Computed values

PBEsol run on Cd4STe3 (space group P3m1) finished: G_VRH = 13.96 GPa, E_VRH = 37.88 GPa, c11 = 63.13 GPa, c12 = 35.73 GPa, c13 = 30.97 GPa
LDA run on GaMnCu2 (space group Fm-3m), spin arrangement: tetrahedral finished: largest local spin magnetic moment μ_spin = 3.207 Bohr magnetons, energy relative to the ferromagnetically initialized state = 97.55 meV per Mn atom
r²SCAN+rVV10 run on AlNi2Cd (space group P4/mmm) finished: ΔEf = -0.3 eV per atom
r2SCAN run on wadsleyite (magnesium orthosilicate), under 5 GPa finished: 50th-percentile optical transition energy = 13.78 eV
rev-vdW-DF2 run on CaPS3 (space group R-3), ε_[1-100] = +4.5%, uniaxial finished: calculated Eg^dir = 2.643 eV
HSE06 run on Be3Pb3S2Se4 (space group Cm) finished: calculated band gap Eg = 1.6 eV
LDA run on AlIrNbLi (space group P4/nmm) (remark: doubtful: it includes the strain energy of another functional's geometry) finished: total-energy difference E − E(ordered F-43m) = 226.7 meV atom⁻¹
rVV10 run on C18H14O2S2 (space group P-1), under 1 GPa finished: lowest q = 0 optical phonon frequency ν_opt (minus sign if imaginary) = 59.93 cm^-1
LDA run on Hf2O3 (space group C2/m), +1.5% uniaxial strain along [010] finished: density of electronic states g(E) within roughly 0.2 eV on either side of the Fermi level = 0.366 states/eV per atom
SevenNet-l3i5+D3(BJ) (machine-learned potential) run on Al2Si4Se11 (space group P-1) finished: cell volume per atom = 27 A^3/atom
r2SCAN run on MnTiF6 (space group Fm-3m) finished: Voigt-Reuss-Hill Poisson ratio ν_VRH = 0.330, polycrystalline longitudinal sound velocity = 6.577 km s⁻¹, transverse acoustic velocity vT in polycrystalline form = 3.313 km s⁻¹, elastic Debye temperature θD = 442.9 K
r2SCAN run on magnesium hexafluorogermanate (space group P-31c) (remark: doubtful) finished: reciprocal of the direction-averaged inverse hole effective mass = 7.313 m_0
HSE06+D3(BJ) run on ordered InSe0.5S0.5 (space group P21/m) finished: calculated band gap Eg = 1.4 eV
HSE06+D3(BJ) run on C6H6Se6 (space group P21/c), at the lattice parameters of C6H6S6 finished: calculated Eg^dir = 2.565 eV, reciprocal of the direction-averaged inverse hole effective mass = 1.357 m_0
PBEsol run on Fe3MnN4 (space group Pmm2) finished: total-energy difference E − E(ordered I-42m) = -0.384 meV atom⁻¹
rigid-ion Morse (force field) run on Sc2GeO5 (space group C2/c), +2% uniaxial strain along [010], other dimensions held finished: strain energy = 3.747 meV atom⁻¹, uniaxial stress σ (positive in tension) = 4.625 GPa
OFR2 run on Co2TiHfB6 (space group C2/m) finished: calculated band gap Eg = 0.0 eV
PBEsol run on Ca2Ag8BiSb (space group P-4m2), +2.25% shear strain between [100] and [001] finished: density of electronic states g(E) within roughly 0.4 eV on either side of the Fermi level = 0.333 states/eV per atom, strain energy = 1.130 meV atom⁻¹, shearing stress (τ) = 0.772 GPa
MS2 run on Ti4FeRh (space group P4/mmm) (remark: doubtful: it includes the strain energy of another functional's geometry) finished: ΔEf = -0.5 eV per atom
rVV10 run on fluorine (space group Pbca) finished: lattice parameter a = 5.858 Å, unit cell dimension b = 5.972 Å, unit-cell parameter c = 6.423 Å, D_calc = 2.246 g/cc, mean nearest-neighbour (NN) spacing = 1.439 Å [observed: F2 (solid): density = 1.9 g/cm³]
r2SCAN run on Pd3Ni3Co2 (space group P2/m), ε_[010] = +1%, uniaxial finished: magnetic moment per atom = 0.9 Bohr magnetons per atom
AM05 run on NiCo5Cr2 (space group I4/mmm) finished: magnetic moment per atom = 0.4 Bohr magnetons per atom
PBEsol run on Mn2Ag2AsS6 (space group C2/m), C2/m order with 56% unlike pairs finished: density of electronic states g(E) within roughly 0.4 eV on either side of the Fermi level = 0.448 states/eV per atom, spin polarization ratio near the Fermi energy = -39.96 %
PBEsol run on Si5S6 (space group C2/m) finished: density of electronic states g(E) within roughly 0.4 eV on either side of the Fermi level = 0.284 states/eV per atom